{"formula": "amorphous Si29.9P3O67.2", "xc": "DFT-r2SCAN", "remark": "a learned potential made the glass", "static relative permittivity ε_r": 3.86}